Computed values

## CeOsP2 (R-3m)
HSE06 hybrid DFT results
calculated band gap: 0.45 eV

## AgBi4F13 (I-4)
HSE06 hybrid DFT results
calculated band gap: 5.66 eV

## Sr4CaFe2O6S2 (P-4m2)
HSE06 hybrid DFT results
calculated band gap: 3.70 eV

## C14H18O2 (P-1)
HSE06 hybrid DFT results
calculated band gap: 3.95 eV

## NaSrCrF6 (P21/c)
HSE06 hybrid DFT results
calculated band gap: 5.93 eV

## Rb3Pa3TiS8 (R-3m)
HSE06 hybrid DFT results
calculated band gap: 0.00 eV

## Zr2Rh4In3 (C2/m)
r2SCAN meta-GGA results
calculated band gap: 0.00 eV

## NaCeMgBr6 (P-31c)
HSE06 hybrid DFT results
calculated band gap: 4.83 eV

## C4H6ClCuN10 (P2/c)
r2SCAN+rVV10 results
calculated band gap: 0.45 eV

## Rb3Mn2Cl8 (C2/m)
r2SCAN+U+rVV10 results
calculated band gap: 0.00 eV

## BaSr(CN2)Cl2 (Cm)
HSE06 hybrid DFT results
calculated band gap: 5.25 eV

## BaSrRu2O8 (R-3)
HSE06 hybrid DFT results
calculated band gap: 2.62 eV

## Na2MnRh2Se6 (C2/m)
HSE06 hybrid DFT results
calculated band gap: 0.76 eV

## Cs2PuO3 (Cmc21)
HSE06 hybrid DFT results
calculated band gap: 3.15 eV

## Fe4CoRh3 (P4/mmm)
HSE06 hybrid DFT results
calculated band gap: 0.00 eV

## In2AlP3 (I-4m2)
HSE06 hybrid DFT results
calculated band gap: 2.10 eV

## Ag3VTe4 (P-43m)
HSE06 hybrid DFT results
calculated band gap: 1.19 eV

## Rb2PaNpTe4 (P2/m)
HSE06 hybrid DFT results
calculated band gap: 0.00 eV

## Na4P2Se6 (C2/m)
HSE06 hybrid DFT results
calculated band gap: 2.75 eV

## Zr2CoRhAs2 (Pm)
r2SCAN meta-GGA results
calculated band gap: 1.14 eV

## CrCo2ZnN (P4/mmm)
r2SCAN meta-GGA results
calculated band gap: 0.00 eV

## CsRa2Co2F9 (R3m)
HSE06 hybrid DFT results
calculated band gap: 5.16 eV

## CsLiMnSe2 (I-4m2)
r2SCAN+rVV10 results
calculated band gap: 2.38 eV

## HfZr2Ni4P4 (Pm)
HSE06 hybrid DFT results
calculated band gap: 0.00 eV